Computed values

Rb2ThAu2Se4 [C2/m]; DFT-PBEsol (remark: without LO-TO splitting); highest phonon wavenumber at q = 0 (without LO–TO splitting): 182 cm⁻¹